Calculated properties

According to DFT-PBE, ReMo3Sb2S4 in Pm has a mean distance from Mo to its 3 nearest neighbours of 2.367 Å and a mean distance from Re to its 3 nearest neighbours of 2.343 Å.